Simulation summary

Ga6 Hf1 V6 (Immm), neutral Hf antisite on the vanadium site (Hf_V) (site 2 of 2), simulation box of 26 atoms; r²SCAN; mean density of states in a window of roughly ±0.4 eV centred on E_F: 0.774 states/eV per atom
Se5 Ta2 Te3 W2 (P1), neutral missing Se atom (v_Se) (site 4 of 5), simulation box of 24 atoms; v2-sregTM; mean density of states in a window of roughly ±0.4 eV centred on E_F: 0.389 states/eV per atom
In3 Pu1 (Pm-3m); r²SCAN; mean density of states in a window of roughly ±0.4 eV centred on E_F: 1.448 states/eV per atom; maximum atom-resolved spin moment: 5.523 μ_B
Ag2Cu (P4/mmm), neutral Cu vacancy, 24-atom cell; r²SCAN; mean density of states in a window of roughly ±0.4 eV centred on E_F: 0.274 states/eV per atom